Calculated properties

crystal & space group & method & cell parameter a [Å] & cell length b [Å] & c-axis length [Å] & density ρ [g/cm^3] & average nearest-neighbor distance ⟨d$_{NN}$⟩ [Å] & β (conventional cell) [°] & experimental value \\
\hline
monoclinic Sr$_{2}$SiS$_{4}$ & P2$_{1}$/m & HSE06 & 6.614 & 6.656 & 8.264 & 3.185 & 2.366 & 108.1 & density 3.18 g/cm³ (monoclinic, direct density measurement) \\